Computed values

PBEsol+D3(BJ) predicts that Ag6SbPSe6 (R3) has a hole mass (harmonic mean over directions) of 0.561 m_e.
DFT-r2SCAN gives Ag$_{2}$GaGeO$_{6}$Y (C2, #5) a hole mass (harmonic mean over directions) of 1.694 m_e.
HLE17 gives ordered In$_{0.2}$Al$_{0.8}$P$_{0.2}$As$_{0.8}$ (R3m, #160) a hole mass (harmonic mean over directions) of 0.312 m_e.
DFT-r2SCAN gives Ba$_{3}$O$_{3}$S$_{4}$Ti$_{2}$ (P6$_{3}$, #173) a hole mass (harmonic mean over directions) of 4.107 m_e.
DFT-PBEsol predicts that In$_{3}$O$_{6}$Sb (P2$_{1}$/m, #11) (remark: doubtful: it relaxed to a cell whose proportions differ from the given one's by over 8%) has a hole mass (harmonic mean over directions) of 1.759 m_e.
DFT-r2SCAN gives CsRbLi2GeO4 (P-1) (remark: doubtful) a hole mass (harmonic mean over directions) of 4.437 m_e.
DFT-r2SCAN predicts that ordered Ga$_{0.4}$Al$_{0.6}$As (Cm, #8) has a hole mass (harmonic mean over directions) of 0.212 m_e.
DFT-r2SCAN predicts that Ba$_{2}$CN$_{2}$H$_{2}$ (P$\bar{3}$m1, #164) (remark: doubtful: two programs disagree under PBEsol) has a hole mass (harmonic mean over directions) of 1.421 m_e.
DFT-HSE06 gives INSr$_{2}$ (R$\bar{3}$m, #166) (remark: doubtful) a hole mass (harmonic mean over directions) of 2.928 m_e.
r²SCAN+rVV10 gives C2H4N2NiSe4 (P21/c) (remark: doubtful) a hole mass (harmonic mean over directions) of 3.544 m_e.
DFT-PBEsol predicts that SnZn5SeTe5 (Cm) has a hole mass (harmonic mean over directions) of 0.472 m_e.
DFT-r2SCAN predicts that Na$_{2}$PS$_{4}$Tl (I$\bar{4}$2m, #121) (remark: doubtful) has a hole mass (harmonic mean over directions) of 0.777 m_e.
TASK predicts that C$_{20}$H$_{14}$S$_{2}$ (P2$_{1}$/c, #14) (at 2 GPa) has a hole mass (harmonic mean over directions) of 2.186 m_e.
DFT (LDA) gives C$_{10}$H$_{8}$I$_{2}$N$_{2}$Pt (C2/c, #15) (at 1 GPa) a hole mass (harmonic mean over directions) of 2.707 m_e.
DFT (LDA) gives CCuNO (Cm, #8) (under uniaxial strain of +2.4% in the [010] direction) (remark: doubtful) a hole mass (harmonic mean over directions) of 3.912 m_e.
rSCAN gives OSr (Pm$\bar{3}$m, #221) (at 5 GPa) (remark: doubtful) a hole mass (harmonic mean over directions) of 0.751 m_e.
DFT (LDA) predicts that CuFSeSr (P4/nmm, #129) ((001) plane strained biaxially by -1.5%) has a hole mass (harmonic mean over directions) of 0.565 m_e.
rev-vdW-DF2 gives CdI2-type Se$_{2}$Sn (biaxially strained by +1.5% in the (10$\bar{1}$0) plane, cell otherwise fixed) a hole mass (harmonic mean over directions) of 0.662 m_e, an energy relative to the unstrained cell of 2.675 meV/atom and a mean in-plane stress, positive in tension of 1.084 GPa.
DFT (LDA) gives ordered HgSe$_{0.75}$S$_{0.25}$ (P$\bar{1}$, #2) a hole mass (harmonic mean over directions) of 0.685 m_e.
DFT-r2SCAN predicts that BiCs$_{6}$SbSe$_{6}$ (R3m, #160) has a hole mass (harmonic mean over directions) of 2.354 m_e and a median energy of the optical transitions of 5.654 eV.
DFT-PBEsol gives CdPbS$_{3}$SeSn$_{2}$ (Cm, #8) (remark: doubtful: the gap is so narrow that the bands may be inverted) a hole mass (harmonic mean over directions) of 0.202 m_e.
DFT-PBEsol predicts that As$_{2}$CaO$_{8}$Sn (C2/m, #12) (remark: doubtful) has a hole mass (harmonic mean over directions) of 2.035 m_e.
rVV10 gives C$_{12}$H$_{12}$N$_{2}$Te$_{2}$ (P$\bar{1}$, #2) (+2.4% uniaxial deformation along [001], cell otherwise fixed) a hole mass (harmonic mean over directions) of 1.171 m_e, an energy relative to the unstrained cell of 0.379 meV/atom and a uniaxial stress, positive in tension of 0.417 GPa.
DFT-HSE06 predicts that O$_{6}$ScY$_{3}$ (R3, #146) (remark: doubtful) has a hole mass (harmonic mean over directions) of 2.452 m_e.
DFT-PBEsol predicts that CsGdTe$_{2}$ (P6$_{3}$/mmc, #194) has a hole mass (harmonic mean over directions) of 0.374 m_e and a largest spin moment on one atom of 6.769 μB.
DFT (LDA) gives H$_{2}$HfSe$_{2}$ (C2/m, #12) (remark: doubtful) a hole mass (harmonic mean over directions) of 0.249 m_e.
DFT (LDA) predicts that Ag3HfF7 (R3m) (remark: doubtful) has a hole mass (harmonic mean over directions) of 3.732 m_e.
DFT-r2SCAN predicts that Br$_{4}$I$_{2}$Sn$_{3}$ (P$\bar{3}$m1, #164) (biaxially strained by +2% in the (0001) plane, cell otherwise fixed) has a hole mass (harmonic mean over directions) of 1.206 m_e.
DFT-r2SCAN predicts that Rb5RhTeO2 (P4/mmm) (remark: doubtful) has a hole mass (harmonic mean over directions) of 3.779 m_e.
DFT (LDA) predicts that NiAs-type MgTe (P63/mmc) (+1% uniaxial strain along [1-100], other dimensions held) has a hole mass (harmonic mean over directions) of 0.272 m_e, an energy relative to the unstrained cell of 0.662 meV/atom and a uniaxial stress, positive in tension of 0.825 GPa.
TASK predicts that Br$_{6}$GeMn$_{2}$ (P$\bar{3}$1m, #162) has a hole mass (harmonic mean over directions) of 1.163 m_e and a largest spin moment on one atom of 4.542 μB.
rev-vdW-DF2 predicts that BaIn$_{2}$O$_{4}$ (I4/mmm, #139) has a hole mass (harmonic mean over directions) of 1.443 m_e, a shear modulus (Hill average) of 47.11 GPa, a Young's modulus (Hill average) of 123.2 GPa, an elastic constant C11 of 174.4 GPa and an elastic constant C12 of 39.43 GPa.